Calculated properties

| formula | symmetry | system | experiment | theory | remark | result |
|---|---|---|---|---|---|---|
| LiAg2SbS4 | Pmn21 | start: r²SCAN | - | GW (G0W0@r2SCAN) | - | calculated E_g 1.83 eV |
| Ru2ZrGa | P4/mmm | (111) facet | - | DFT-r2SCAN | - | E_surf 2.10 J m⁻² |
| CsB2C4N | Amm2 | - | - | r2SCAN+rVV10 | - | E_f -0.49 eV atom⁻¹ |
| Rb2LiLaH6 | Fm-3m | - | - | DFT-r2SCAN | - | shear elastic modulus 9 GPa; Young's modulus 23 GPa |
| Hf3TiPo2 | Pmma | - | - | r2SCAN+D4 | - | maximum local magnetic moment 0.35 Bohr magnetons; magnetisation μ_0M 0.00 T; absolute value of the spin polarization at E_F 0.00 %; energy advantage of parallel spin alignment over the best alternative arrangement -6 meV per magnetic atom |
| Si3SbAs3 | C2/m | - | - | r2SCAN+D4 | - | E_f -0.08 eV atom⁻¹ |
| Y2Zr4O11 | Cm | - | - | DFT-r2SCAN | - | E_f -3.81 eV atom⁻¹ |
| Al2SeS2 | Cc | - | - | r2SCAN+rVV10 | - | shear elastic modulus 26 GPa; Young's modulus 63 GPa |
| SrCa2SnTe4 | Pmm2 | - | - | DFT-r2SCAN | - | bulk modulus B 36 GPa |
| Al2SeS | R3m | neutral vacant Al site (Va_Al) | - | DFT-r2SCAN | - | net moment change per monovacancy (ΔM_vac) 1 Bohr magnetons |
| TiCo6Al | Fm-3m | (331) surface | - | DFT-r2SCAN | - | E_surf 2.52 J m⁻² |
| GeSi14C15 | Cm | - | - | r2SCAN+rVV10 | - | E_f -0.28 eV atom⁻¹ |
| VSe5 | Cmcm | - | - | r2SCAN+rVV10 | - | net spin moment 0.00 μB/atom |
| KSbO3-type La3Ir3O11 | - | - | - | DFT-r2SCAN | the magnetic order is undecided | maximum local magnetic moment 0.48 Bohr magnetons; magnetisation μ_0M 0.00 T; absolute value of the spin polarization at E_F 0.00 %; energy advantage of parallel spin alignment over the best alternative arrangement -17 meV per magnetic atom |
| Li2SrGeS4 | I-42m | - | band gap 3.75 eV (tetragonal) | an optimally tuned hybrid with spin-orbit coupling | - | calculated E_g 4.05 eV |
| Sr2ScW2N6 | I4/mmm | - | - | DFT-r2SCAN | - | surface energy γ of the lowest-energy face in its most stable termination 0.64 J m⁻²; electron work function for the energetically most favorable surface orientation and termination 1.09 eV |
| BaNi2Co2O8 | P2/m | - | - | r2SCAN+U+rVV10 | - | calculated density 4.97 g/cm3; ΔE vs. competing phases 43 meV/atom |
| Li6InN3 | Cc | - | - | DFT-HSE06 | - | calculated E_g 2.57 eV |
| Ti2VBC2 | Cmcm | (101) facet | - | DFT-r2SCAN | - | E_surf 2.16 J m⁻² |
| V7Te10 | C2/m | - | - | r2SCAN+rVV10 | - | E_f -0.55 eV atom⁻¹ |
| Ag2CdGeSe4 | Pmn21 | - | - | DFT-HSE06 | - | calculated min. direct gap 0.97 eV |
| BiSnNb2S4 | P-3m1 | - | - | r2SCAN+rVV10 | - | E_f -0.95 eV atom⁻¹ |
| HfTi3W2C5N | P63mc | - | - | a learned potential, on a structure that the potential relaxed and DFT didn't | - | volume after relaxation with a machine-learning interatomic potential instead of DFT 10.33 A^3/atom; formation energy from a machine-learning potential on its own relaxed structure without DFT relaxation -0.834 eV atom⁻¹; ΔE_MLIP vs. competing phases (MLIP-relaxed, not DFT-relaxed) 48 meV/atom |
| Th3Pt3Sb4 | I-43d | - | - | DFT-r2SCAN | - | calculated density 11.99 g/cm3; ΔE vs. competing phases -219 meV/atom; cohesive energy (E_coh) 5.78 eV atom⁻¹ |